Calculated properties

Formula  Symmetry  System  Theory  Remark  Result  expt.
cubic AgBa2Sb  Fm-3m, no. 225  point defect V_Ba, in the growth that favours it most  r2SCAN+rVV10 with HSE06 band edges  further charges may be stable  ΔHf (EF = E_VBM + Eg/2) 1.60 eV  -
beta-Ga2O3  C2/m  Be on Ga's site next to Fe on Ga's site  hybrid DFT (HSE06)  -  Eb for (Be_Ga–Fe_Ga) (q = +1) formed from Be_Ga (q = 0) + Fe_Ga (q = +1) (energy cost of separating the pair) 0.37 eV; Eb for (Be_Ga–Fe_Ga) (q = 0) formed from Be_Ga (q = 0) + Fe_Ga (q = 0) (energy cost of separating the pair) 0.17 eV; Eb for (Be_Ga–Fe_Ga) (q = -1) formed from Be_Ga (q = -1) + Fe_Ga (q = 0) (energy cost of separating the pair) 0.06 eV; Eb for (Be_Ga–Fe_Ga) (q = -2) formed from Be_Ga (q = -1) + Fe_Ga (q = -1) (energy cost of separating the pair) -0.30 eV  -
triclinic Cu2S3SeSnZn  P1, no. 1  point defect V_Sn  r2SCAN with HSE06 band edges  further charges may be stable  emission FWHM at 300 K for hole capture in charge state 0 0.23 eV  -
trigonal BiO6SbSn  P-31c, no. 163  point defect Dy_Bi, in the growth that favours it most  r2SCAN with HSE06 band edges  -  charge-state 0 formation energy (EF at the VB maximum) 0.17 eV  -
YCo2Ge2  I4/mmm  (001) surface, ending in Y over Ge  DFT (r2SCAN)  -  WF 2.7 eV  -
(11-20) rhombohedral BiFeO3 surface  -  outermost layer O, subsurface O and O  r2SCAN+U  -  ESS − EV (filled surface states) 0.41 eV; mean in-plane tensile surface stress 0.8 N/m  -
monoclinic MnTe4V  P2/m, no. 10  -  r2SCAN+rVV10  -  net moment μ_net of the free-standing layer 4.47 μB per formula unit; monolayer thickness excluding van der Waals radii 3.29 Å; bulk interlayer spacing 6.51 Å; shortest interlayer contact 3.92 Å  -
(-113) triclinic Ba4N4Zr surface  P-1, no. 2  outermost layer BaN, subsurface Ba2ZrN2, BaN and BaN, from the bulk band edges  DFT (r2SCAN)  -  ionization energy 2.0 eV  -
WMoSe4  P-3m1  (0001) surface, ending in Se over Mo, Se, Se and W, from the bulk band edges  r2SCAN+rVV10  -  ionization energy 5.1 eV  -
MgZn2Se3  Cc  Fe on Mg's site  r2SCAN with HSE06 band edges  -  spectral width of the emission at T = 300 K (e⁻ capture, initial q = +1) 0.28 eV  -
MgZn4S5  P3m1  Mg vacancy, site 1a at 0 0 0  hybrid DFT (HSE06)  -  trap level Et − Ev (+2/0) 0.61 eV; trap depth Ec − Et (+2/0) 2.84 eV; acceptor ionization energy (0/−1) 0.99 eV; trap depth Ec − Et (0/−1) 2.46 eV; trap level Et − Ev (−1/−2) 1.17 eV; trap depth Ec − Et (−1/−2) 2.28 eV  -
orthorhombic InMgS4Y  Imma, no. 74  point defect H_i  r2SCAN with HSE06 band edges  -  trap level Et − Ev (+1/0) 1.70 eV; donor ionization energy (+1/0) 0.02 eV  -
tetragonal AlCu2InS4  I-42m, no. 121  point defect N_S  r2SCAN with HSE06 band edges  further charges may be stable  spectral width of the emission at T = 300 K (e⁻ capture, initial q = 0) 0.24 eV  -
monoclinic HfO4Zr  Pc, no. 7  H_i-Ga_Hf associate, an ordered alloy  PBE0  -  trap level Et − Ev (+1/0) 0.93 eV; trap level Et − Ev (0/−2) 4.69 eV  -
(111) cubic B6Tb surface  Pm-3m, no. 221  outermost layer 3 B, subsurface Tb  DFT (r2SCAN)  -  WF 4.2 eV  B6Tb (Pm-3m): work function 3.26 eV (one of two conflicting values)
tetragonal GeMgSb2  I-42d, no. 122  point defect V_Mg  r2SCAN+rVV10 with HSE06 band edges  further charges may be stable  trap level Et − Ev (0/−2) 0.21 eV; trap depth Ec − Et (0/−2) 0.78 eV  -
rhombohedral HfS2  R-3m, no. 166  point defect Al_Hf  r2SCAN+rVV10 with HSE06 band edges  -  no. of unpaired e⁻ (charge +1) 0.00; no. of unpaired e⁻ (charge 0) 1; no. of unpaired e⁻ (charge -1) 0.00  -
Gd2CoGe2  C2/m  (20-1) surface, ending in Gd over GdGe  DFT (r2SCAN)  -  surface formation energy 0.9 J/m²  -
La3BiO7  Cmcm  (001) surface, ending in half a plane of LaBi over 2 O  DFT (r2SCAN)  -  change in distance of the outermost La atoms from the slab midplane on relaxation -0.39 Å; change in distance of the outermost Bi atoms from the slab midplane on relaxation 0.12 Å  -
(512) monoclinic Ba3Ca2SrTe6 surface  C2/m, no. 12  outermost layer BaCaTe2 (out of Ba3Ca2SrTe6), subsurface Ba2Ca2Te4 (out of Ba3Ca2SrTe6) and Ba3Ca2SrTe6, from the bulk band edges  r2SCAN+rVV10  -  ionization energy 4.6 eV  -
SrTi0.5Ru0.5O3  Pm-3m, no. 221  random solid solution  DFT (r2SCAN)  -  average Ti–O bond length 1.95 Å; average Ru–O bond length 1.98 Å  -
MoO(PO4)  Cc  (010) surface, ending in 2 O (out of MoO2) over Mo (out of MoO2) and O, from the bulk band edges  hybrid DFT (HSE06)  -  ionization energy 7.6 eV  -
GaSb  -  P migration by the interstitial mechanism, zinc-blende, charge -1  RPA+ on HSE06's orbitals  The final single points moved r2SCAN's barrier by +0.25 eV, so it depends on the k-points, or on which electronic state a run finds  three-dimensional diffusion barrier 0.80 eV  -
orthorhombic O3Sr2Zn  Pnma, no. 62  point defect N_O, site 4c at 0.02 0.25 0.4  r2SCAN with HSE06 band edges  -  no. of unpaired e⁻ (charge +1) 2; no. of unpaired e⁻ (charge 0) 1; no. of unpaired e⁻ (charge -1) 0.00  -
alpha-quartz O2Si  P3221, no. 154  Mg_Si-Al_Si associate  hybrid DFT (HSE06)  the host may rearrange around Al_Si–Mg_Si(+2); another spin is within 0.1 eV  total spin moment for q = +2 3 μB  -
Cu3SbSe3  Pnma  interstitial H  DD-RSH-CAM  -  trap level Et − Ev (+1/−1) 0.60 eV; trap depth Ec − Et (+1/−1) 0.99 eV  -
GaLiO6Si2 clinopyroxene  C2/c, no. 15  point defect Li_Ga  r2SCAN with HSE06 band edges  The perfect crystal gains by a distortion that a defect or a carrier set off in another calculation, so it is probably unstable at 0 K, and these numbers are for the undistorted form  zero-phonon line energy E_ZPL for capture of an electron by the defect with charge -1 4.47 eV; Franck–Condon relaxation energy on electron trapping by the -1 charge state 1.23 eV; avg. phonon energy (e⁻ capture at q = -1) 86 meV; lower bound on the Huang–Rhys factor S for electron capture in charge state -1 14.3; classical barrier for nonradiative electron capture in the -1 charge state 2.13 eV; luminescence band maximum for radiative capture of an electron by the defect with charge -1 3.24 eV  -
trigonal BaBi2O6  P-31m, no. 162  point defect V_Bi  hybrid DFT (HSE06)  -  trap level Et − Ev (+3/+2) 1.17 eV; trap depth Ec − Et (+3/+2) 1.64 eV; trap level Et − Ev (+2/+1) 1.27 eV; trap depth Ec − Et (+2/+1) 1.54 eV; trap level Et − Ev (+1/0) 1.99 eV; donor ionization energy (+1/0) 0.83 eV  -
(100) cubic Bi4La3Pt3 surface  I-43d, no. 220  outermost layer a half layer of La2Pt2, subsurface 2 Bi  r2SCAN+rVV10  -  mean in-plane tensile surface stress 0.8 N/m  -
(011) triclinic BGd3O3S3 surface  P-1, no. 2  outermost layer S, subsurface O  DFT (r2SCAN)  -  local moment on the gadolinium atoms nearest the surface 6.96 μB  -
2H-Se2W  P63/mmc, no. 194  point defect Rh_W  r2SCAN+rVV10 with HSE06 band edges  -  trap level Et − Ev (+1/0) 0.57 eV; donor ionization energy (+1/0) 0.93 eV; acceptor ionization energy (0/−1) 0.77 eV; trap depth Ec − Et (0/−1) 0.73 eV; trap level Et − Ev (−1/−2) 1.39 eV; trap depth Ec − Et (−1/−2) 0.11 eV  -
NaHSO4·H2O  Cc  (010) surface, ending in O (out of HO) over H (out of HO) and H, from the bulk band edges  DFT (r2SCAN)  -  ionization energy 7.8 eV  -